LDA gives NiPt5Cu4Ga2 in C2/m (at 12 GPa) a computed bandgap of 0.00 eV.
r²SCAN gives cubic Mo₆SiAs in Pm3̄ a computed bandgap of 0.00 eV.